First-principles data

compound; symmetry; system; functional; remark; result
clean Ir(111) surface; -; band of the symmetric C-H stretch of CH3 bonded to Pt (3 modes per cell) at the reacting site after the step Pt(MeCp)Me3 → C9H15Pt* + H* (Pt(MeCp)Me3 dissociates at a C-H bond of the ring's methyl), cell area 1.0 nm²; rev-vdW-DF2; "such values missed their lab check in r2SCAN+rVV10; the product may have lower forms"; harmonic wavenumber (intensity-weighted mean) 2936 cm-1
regular Zn atom (as a self-trapping site) near the interface of amorphous Al2O3 on amorphous InGaZn4O7; -; z = 0.4 Å into a-InGaZn₄O₇ (z = 0 at interface 2), bonding neighbors: 4 O; HSE06; one site in one model; net spin moment (charge state 0) 0.00 μB
H–O bond cleavage in OH* on Si-terminated tetragonal WSi₂(112) precovered to 14.5 O per nm²; -; surface cell area 1.24 nm²; harmonic transition-state theory on rev-vdW-DF2; "this method missed its lab check on clean surfaces' barriers; the surface itself rearranges; the layer rearranges into a higher form than its reference, and a lower one may exist; the layer has a lower arrangement that the search missed; the layer rearranges into a lower form than its reference; may include a further rebuilding of the surface"; "log10 of the forward rate constant in s⁻¹ (200 °C) -7.3; log10 of the forward rate constant in s⁻¹ (300 °C) -3.8; log10 of the forward rate constant in s⁻¹ (400 °C) -1.4"
α-cristobalite SiO₂(101) with an F coverage of 4.9 nm⁻²; -; "etch step (*O)SiF3 + F(g) → *O• + SiF4(g) (F• breaking the last Si-O back bond, from the Si side; once the site has reacted with 2 HF), 1.63 nm² surface cell"; RPBE//r2SCAN+rVV10; not checked against measurements; "adsorption energy before reaction (negative if bound) 0.04 eV; reaction energy (from the separated reactants to the separated products) -1.38 eV; reaction energy (from the separated reactants to the adsorbed products, before desorption) -1.26 eV; desorption energy of the gaseous product -0.12 eV"
calcium-doped HfO₂ in the polar Pca2_1 phase, Ca on 6.25% of cation sites with compensating V_O on 3.12% of O sites; -; uniform switching with polar-spacer interchange, (001) film, ε_biax = +2%, one quasirandom Hf₃₀Ca₂O₆₂ cell; PBEsol; not checked against measurements; "switching barrier 31.8 meV per formula unit; energy of the reversed state relative to the start, with the dopants left in place 31.2 meV per formula unit; spontaneous polarization (half the charge switched along c) 38.9 μC/cm²"
Ge4SeS3; P-1; interstitial Pd, an ordered alloy, with the pure elements as reservoirs; r2SCAN+rVV10 with HSE06 band edges; "a lower state may be missing; not checked against measurements"; "formation energy with Fermi level in mid gap 0.39 eV; most stable charge with Fermi level in mid gap 0.00 e"
amorphous oxide of In and Ga in the atomic ratio 1:1; -; "Ga atom (bonded to 5 O; to 4 O without the defect; 3.79 Å from the defect) at an O vacancy with one H 3.3 Å away (charge -1; as H on metal; the missing O was bonded to 1 In and 2 Ga; the metals nearest to the vacant site are In at 1.5 Å, Ga at 1.7 Å, Ga at 2.7 Å, Ga at 3.5 Å and In at 3.7 Å)"; r²SCAN; "such values missed their lab check; a learned potential made the glass; metals trap two of the electrons, and in HSE06 such forms are almost never as stable as charge +1"; "quadrupole coupling C_Q of ⁷¹Ga -10.0 MHz; field-gradient asymmetry η 0.19"
formation of RuO₃(OH)F from RuO₄ and HF via gas-phase addition; -; -; PW6B95-D3(BJ)//ωB97X-D3(BJ); not checked against measurements; activation enthalpy at 298 K (from separated reactants, singlet path) 103.5 kJ/mol
a-InGaZnO (In:Ga:Zn = 1:1:2); -; "Zn atom (bonded to 4 O; 2.90 Å from the defect) at interstitial H (charge +1; as a hydroxyl; nearest metals Ga at 2.5 Å, In at 2.7 Å, Zn at 2.7 Å, Zn at 2.7 Å and Zn at 2.9 Å)"; HSE06 on r2SCAN geometries; "such values missed their lab check; a learned potential made the glass"; quadrupole coupling C_Q of ⁶⁷Zn 28.2 MHz
gaseous GeClBr2; -; name: dibromochlorogermyl radical; binary-encounter-Bethe (BEB) theory on G0W0 levels//ωB97X-D3(BJ); not checked against measurements; "total electron-impact ionization cross section at 10 eV 0.0578 Å²; total electron-impact ionization cross section at 12 eV 0.590 Å²; total electron-impact ionization cross section at 15 eV 3.09 Å²; total electron-impact ionization cross section at 20 eV 7.06 Å²; total electron-impact ionization cross section at 30 eV 11.9 Å²; total electron-impact ionization cross section at 50 eV 15.0 Å²"
amorphous Nb3Al; -; melt-quenched; r2SCAN on PBEsol geometries; "not fully relaxed; a learned potential made the glass"; "rough share of the projected density of states at the Fermi level (on Nb) 98 %; rough share of the projected density of states at the Fermi level (on Al) 2 %"
near-interfacial Ge DB with three back bonds to Si in a stack of SiO₂ on strain-relaxed (001) Si₀.₇₅Ge₀.₂₅; -; 0.5 Å into the Si0.75Ge0.25 from interface 2, total charge 0, reaction: Ge• + H2O → Ge-OH + H; RPBE; "one path at one site in one model; the released atom ends up bonded, not free; the reactants have a lower arrangement; not checked against measurements"; energy of the initial state relative to the neutral dangling bond alone and H2O in the gas 0.50 eV